Calculated properties

## MoSi2 (molybdenum disilicide) (#139), B at a vacancy trap on the Si sublattice, B next to 5 Si and 5 Mo, including the vacancy's formation, B taken from B2H6 with release of H2, removed Si referred to the pure element
PBEsol on rescaled r2SCAN geometries results
remark: not checked against measurements; vacancy energies converge slowly with the cell's size in this crystal
solution energy (without zero-point energy): 1.77 eV
solution energy (with zero-point energy from r2SCAN): 1.40 eV

## amorphous In-Zn oxide (In:Zn = 1:2), 10 non-hydroxyl O atoms (those within 4 Å of the defect) at interstitial H (charge -1; as a hydroxyl; nearest metals Zn at 2.2 Å, In at 2.5 Å, Zn at 2.5 Å, Zn at 2.6 Å and Zn at 2.7 Å)
r²SCAN results
remark: not checked against measurements; a learned potential made the glass; it may ionize in a larger cell; metals trap two of the electrons, and in HSE06 such forms are almost never as stable as charge +1; includes a lasting rearrangement of the glass; without the cell's charged background, about 0.2 eV higher per unit of positive charge
mean initial-state O 1s binding-energy shift (relative to the same atoms without the defect): -0.20 eV

## gaseous RuH2(CO)2, name: dicarbonyldihydridoruthenium
G0W0@ωB97X-D3(BJ)//ωB97X-D3(BJ) results
remark: not checked against measurements
binding energy of occupied level 1 (counted from the highest, with levels of like energy grouped): 8.6 eV
binding energy of occupied level 2 (counted from the highest, with levels of like energy grouped): 9.2 eV
binding energy of occupied level 3 (counted from the highest, with levels of like energy grouped): 11.6 eV
binding energy of occupied level 4 (counted from the highest, with levels of like energy grouped): 11.8 eV
binding energy of occupied level 5 (counted from the highest, with levels of like energy grouped): 14.2 eV
binding energy of occupied level 6 (counted from the highest, with levels of like energy grouped): 15.9 eV

## zinc-blende ZnS (#216), complex formed by a Cl atom occupying a S lattice site and a Zn-site vacancy, charge -1, atom: S with 3 Zn at 2.26 to 2.27 Å, 2.2 Å from the defect
PBEsol ΔSCF on r2SCAN geometries results
remark: such values missed their lab check, which had only other elements
core-level S 2p binding-energy shift (relative to the perfect crystal): -1.16 eV

## a single Pt adatom on Au(111) under 3% of biaxial compression
transition-state theory on r2SCAN+rVV10 results
remark: not checked against measurements; only a scale, as the barrier is under 3 kT
rate per path of hopping in the easiest direction (25 °C): 1.5e+11 s⁻¹
rate per path of hopping in the easiest direction (100 °C): 2.5e+11 s⁻¹
rate per path of hopping in the easiest direction (250 °C): 4.6e+11 s⁻¹
rate per path of hopping in the easiest direction (400 °C): 6.4e+11 s⁻¹

## F-covered Si(100)-p(2×1) with all dimers doubly occupied (one F per dimer Si), C atom (in C2H8NSi; bonded to 3 H and N; one of 2 alike) of reacted SiH3(NMe2) (split into C2H8FNSi (with F from the slab, with no bond to the surface) and H (on Si)), coverage 0.85 per nm²
PBEsol ΔSCF on r2SCAN+rVV10 geometries results
remark: its lab check passed, but had no case like this; other products may be lower
core-level C 1s binding energy (from the vacuum level of the adsorbate-free surface, calibrated to one measured line): 291.34 eV

## amorphous SiO2 with 4.1 Si-CH3 per nm², one impact of a neutral 15 eV Ar atom, incident along the normal, aimed at a point 0.1 Å from the highest Si atom, on a line that passes 1.28 Å from H 1.7 Å above the top and 1.40 Å from C 0.8 Å above the top, slab at 0 K
r2SCAN molecular dynamics results
remark: not checked against measurements; a longer run might end differently; one trajectory, not a mean; a learned potential made the glass
number of the slab's bonds left broken: 0.00

## vapor-phase reaction of (acetylacetonato)(1,5-cyclooctadiene)iridium with CH3OH yielding IrH(CH3O)(acac)(cod), acac: acetylacetonate, cod: 1,5-cyclooctadiene
ωB97X-D3(BJ) results
Hirshfeld charge on the Ir in the first reactant: 0.20 e
O-H distance (reacting bond in the second reactant): 0.96 Å
O-H Mayer bond order (reacting bond in the second reactant): 0.98
Hirshfeld charge on the O in the second reactant: -0.26 e

## transfer of one hydrogen atom from SiH4* to the surface, leaving SiH3*, on NiSi(111) (Ni/Si-terminated, 1.7 preadsorbed CH2CHCH2/nm²), 1.16 nm² cell
optB88-vdW//rev-vdW-DF2 results
remark: the same calculation in rev-vdW-DF2 missed its lab check on clean surfaces' barriers
reverse activation barrier from the separately adsorbed products: 1.45 eV
energy of the transition state relative to the gas-phase reactant: -0.05 eV

## cation-codoped polar orthorhombic ZrO2 containing Ca (6.25% of cation sites) and Mo (6.25% of cation sites), stress-free, one quasi-random Zr28Ca2Mo2O64 cell, uniform polarization reversal with the polar and spacer layers swapping roles
r2SCAN+rVV10 results
remark: this method missed its lab check; real films switch at far lower fields
intrinsic coercive field from the path's steepest slope (forward): 7.5 MV/cm
intrinsic coercive field from the path's steepest slope (backward): 7.3 MV/cm

## NbC (niobium carbide) (#225), interstitial Li diffusion
r²SCAN results
remark: not checked against measurements
migration barrier (in all three dimensions): 1.65 eV
solution energy at the highest saddle (against bulk Li): 5.44 eV

## amorphous InGaZnO4 (cooled at 3 K/ps), O atom (neighbours Ga at 1.79 Å (which has 4 O), Ga at 1.84 Å (4 O), In at 2.23 Å (6 O)), defect-free, quenched sample 5, 1 eV broadening, energy scale calibrated to ZnO's measured peak
r2SCAN with a full core hole results
remark: not checked against measurements; a learned potential made the glass
peak cross-section of the O K-edge absorption (1st of 3 peaks): 0.82 Mb
peak cross-section of the O K-edge absorption (2nd of 3 peaks): 0.98 Mb
peak cross-section of the O K-edge absorption (3rd of 3 peaks): 0.35 Mb

## outward diffusion of H at the stepped Mo(321) surface, the most weakly bound atom of an adsorbed layer of 10.8 H atoms/nm² (6 per cell), with the others left on the surface, from its most stable site 2.15 to 4.3 Å deep to that up to 2.15 Å deep
BEEF-vdW on rescaled rev-vdW-DF2 geometries results
remark: not checked against measurements; not the effective barrier, as the route passes a lower minimum that would trap the atom
energy of the saddle point relative to the starting site (without zero-point energy): 0.31 eV

## NH2- and NH-covered beta-phase Si3N4(0001) (6.0 and 6.0 per nm², respectively), N atom (in a molecule with no bond to the surface; bonded to C and Mo; one of 2 alike) of intact adsorbed Mo(NtBu)2(NMe2)2, coverage 0.67 per nm²
HSE06 ΔSCF on r2SCAN+rVV10 geometries results
remark: its lab check passed, but had no case like this
core-level N 1s binding energy (from the vacuum level of the adsorbate-free surface, calibrated to one measured line): 401.62 eV
core-level N 1s binding-energy shift (relative to the substrate's own line): 1.18 eV

## adsorbate-free (100) surface of Si0.5Ge0.5 with p(2×2)-ordered tilted dimers, O atom (bonded to 2 Si and Ge of the surface) of reacted O2 (split into O (on Si) and O (on Ge and Si)), coverage 0.82 per nm²
HSE06 ΔSCF on r2SCAN+rVV10 geometries results
remark: one random arrangement of the alloy; other products may be lower
core-level O 1s binding energy (from the vacuum level of the adsorbate-free surface, calibrated to one measured line): 536.48 eV

## amorphous oxide with a metal composition of In:Ga:Zn = 1:2:1, In atom (bonded to 5 O; 3.24 Å from the defect) at interstitial H (charge -1; as H on metal; nearest metals In at 1.7 Å, Ga at 2.5 Å, Ga at 3.1 Å, Ga at 3.1 Å and In at 3.2 Å)
HSE06 on r2SCAN geometries results
remark: such values missed their lab check, which had only other elements; a learned potential made the glass; usually not the lowest form at this charge
quadrupole coupling C_Q of ¹¹⁵In: -166 MHz

## h-boron nitride, complex formed by an Al atom occupying a B lattice site and a C atom occupying a B lattice site, at the measured lattice, charge +1, C1 symmetry
r²SCAN results
mean distance from C to 2 N neighbours (for the defect's C): 1.350 Å
net spin moment: 0 μB

## C dangling bond back-bonded to three Si atoms near the interface of SiO2 on the polar (0001) and (000-1) faces of 4H-SiC, 0.8 Å into the 4H-SiC from interface 2, the C face, (000-1), of 4H-SiC against SiO2, total charge +1, reaction: among the atoms of C-H + H on an anion, a step that breaks O-H and forms C-H
HISS results
remark: one path at one site in one model; the reactants have a lower arrangement; the same calculation in HSE06 missed its lab check
reaction energy (final less initial state): 1.08 eV

## amorphous Si28B24N54C8H10 cell representing SiBCN with 8 at.% H, one Xe atom, at one cell's bottleneck, in a ring of 5 Si, 2 B, 2 C and 5 N atoms, centred 1.78 Å from the nearest atom of the undisturbed glass, closest contact Xe to B 2.46 Å, at the transition state
r2SCAN+rVV10 results
remark: the glass is a bond-switching model
Bader charge of Xe: 0.09 e
largest displacement of an atom of the glass: 1.09 Å
strain energy of the glass: 1.21 eV

## near-interface V_O–F complex for SiO2 on Si0.75Ge0.25(110) pseudomorphically strained to Si, 0.3 Å into the amorphous SiO2 from interface 1
HSE06 results
remark: one site in one model; not checked against measurements
passivation reaction energy (negative if exothermic) exchanging atoms with F2 molecules (Fermi level at mid-gap of Si0.75Ge0.25): -3.23 eV
passivation reaction energy (negative if exothermic) from HF, releasing 1/2 H2 (Fermi level at mid-gap of Si0.75Ge0.25): -0.33 eV

## short-circuited Ir(111)/Hf0.5Zr0.5O2(111)/Ir(111) capacitor with the film in the ferroelectric Pca2_1 phase, 6 cation planes thick, ordered alloy, fcc Ir strained to fit the film, abrupt single-domain model, polarization counted from cubic fluorite, with 1/2 O removed and 1/2 N added for each outermost cation at its top interface, polarized away from the top interface
r2SCAN+rVV10 results
remark: not checked against measurements
out-of-plane polarization in the film's middle as a share of the bulk's: 106 %

## t-phase HfO2 (space group P42/nmc) with 12.5 cation% Al and 6.25 cation% W, stress-free, one quasi-random Hf26Al4W2O64 cell
r2SCAN+rVV10 results
remark: the tetragonal cell is distorted, and is tetragonal only on average
volume per cation site: 32.66 Å³

## InP (indium phosphide), complex formed by a Mg atom occupying an In lattice site and a P antisite on the In site, charge 0, spin 1/2, about C1 symmetry, nucleus: In with 4 P at 2.55 to 2.60 Å, 6.38 Å from the atom with the most spin
HSE06 results
remark: rough, as it's sensitive to the k-mesh; the isotropic part lacks core polarization
isotropic ¹¹⁵In hyperfine coupling a: 80.4 MHz
axial ¹¹⁵In hyperfine coupling b (A∥ = a + 2b): 4.16 MHz

## (111) surface of CdF2, reaction Cd* + 2 F* + 2 Sn(acac)2(g) → Cd vacancy + Cd(acac)2(g) + 2 SnF(acac)(g) at a top Cd atom (originally bonded to 7 F), 1.50 nm² cell
HSE06-D3(BJ)//r2SCAN+rVV10 results
remark: r2SCAN+rVV10 missed its lab check on which materials etch
overall reaction energy per atom removed: 2.92 eV